Simulation summary

[DFT-r2SCAN] hexagonal CdSmTl (P63/mmc): Drude plasma frequency = 3.00 eV, square root of the mean-square Fermi velocity = 4.03 ×10⁵ m/s, product of resistivity and mean free path = 25.8 ×10⁻¹⁶ Ω m², smallest intraband plasma frequency = 2.93 eV, maximum plasma energy ħω_p = 3.12 eV, product of bulk resistivity and mean free path (ρ_0λ) along the optimal axis = 20.0 ×10⁻¹⁶ Ω m²
[r2SCAN+rVV10] monoclinic HfPm2Rb2Te6 (C2/m): formation enthalpy = -1.4 eV per atom